DFT results

| Compound | Case | Functional | Remark | Shortest adsorbate–surface C–Ru distance [angstrom] | Shortest adsorbate–surface Al–Ru distance [angstrom] | Largest change in Al–C bond distance upon adsorption [angstrom] | Largest change in C–H bond distance upon adsorption [angstrom] |
|---|---|---|---|---|---|---|---|
| trimethylaluminum (TMA) adsorbed on clean Ru(0001) | coverage 0.99 per nm², intact | r²SCAN+rVV10 | at best metastable, as a reacted form is lower in r2SCAN+rVV10 | 2.34 | 2.47 | 0.154 | 0.029 |